Computed values

## ferroelectric LiNbO3 (space group R3c), Fe on Nb's site
r2SCAN meta-GGA results
Bader charge of the Fe atom (defect charge +4): 1.95 e
Bader charge of the Fe atom (defect charge +3): 1.93 e
Bader charge of the Fe atom (defect charge 0): 1.98 e
Bader charge of the Fe atom (defect charge -2): 1.89 e
Bader charge of the Fe atom (defect charge -3): 1.62 e